First-principles data

r2SCAN+rVV10 run on Ba4AsOTe (Cmcm) finished: colour CIELAB (L*) = 56, colour CIELAB (a*) = -5, colour CIELAB (b*) = -5, colour CIELAB (C*) = 7
r2SCAN run on Rh3PdIn4 (R-3m, no. 166) finished: colour CIELAB (L*) = 73, colour CIELAB (a*) = 4, colour CIELAB (b*) = 8, colour CIELAB (C*) = 9
r2SCAN run on Hf2IrCu (P2_1/m, no. 11) finished: colour CIELAB (L*) = 76, colour CIELAB (a*) = 1, colour CIELAB (b*) = 4, colour CIELAB (C*) = 4
r2SCAN run on Ta4SnB3 (P6_3/mmc, no. 194) finished: colour CIELAB (L*) = 75, colour CIELAB (a*) = -3, colour CIELAB (b*) = 0.00, colour CIELAB (C*) = 3
r2SCAN run on LaScIr4 (F-43m, no. 216) finished: colour CIELAB (L*) = 86, colour CIELAB (a*) = 3, colour CIELAB (b*) = -3, colour CIELAB (C*) = 4
r2SCAN run on CaYRh2In4 (Amm2) finished: colour CIELAB (L*) = 75, colour CIELAB (a*) = 4, colour CIELAB (b*) = -1, colour CIELAB (C*) = 4
r2SCAN run on LaRhC2 (Cc) finished: colour CIELAB (L*) = 72, colour CIELAB (a*) = 4, colour CIELAB (b*) = -1, colour CIELAB (C*) = 4
r2SCAN run on Pd5Au5In2 (C2/m, no. 12) finished: colour CIELAB (L*) = 81, colour CIELAB (a*) = 1, colour CIELAB (b*) = 8, colour CIELAB (C*) = 8